Simulation summary

Crystal	Symmetry	Case	Method	Result
β-Ga2O3	C2/m	(100) surface, 17.7 Å film	MACE-MPA-0 (machine-learned potential)	surface energy 0.4 J/m²
Sn7S2Se5	C2/m	(100) slab, film 8.4 angstroms in thickness	DFT (PBEsol)	surface energy 0.4 J/m²
WMoSe2Te2	P-6m2	Ta on the W site (Ta_W), 1 of 4 replaced	rev-vdW-DF2	substitution energy -1.0 eV
MgZr	R-3m	(11-20) slab, film 9.1 angstroms in thickness	optB88-vdW	density of states within about 0.2 eV of the Fermi level 0.893 states/eV per atom